Computed values

ZnTiN2 [I41/amd] by PET-MAD-S 1.6 (machine-learned potential) => C44 136.1 GPa, Poisson's ratio (Voigt–Reuss–Hill average) 0.264, polycrystalline longitudinal elastic wave velocity vl 7.716 km/s, shear sound speed (polycrystalline) 4.372 km/s, θD from the mean sound velocity 676.0 K
lead cadmium tin sulfide PbCdSnS₃ [#156] by PET-OMAD-S (machine-learned potential) => C44 33.59 GPa, Poisson's ratio (Voigt–Reuss–Hill average) 0.318, polycrystalline longitudinal elastic wave velocity vl 3.880 km/s, shear sound speed (polycrystalline) 2.003 km/s, θD from the mean sound velocity 235.2 K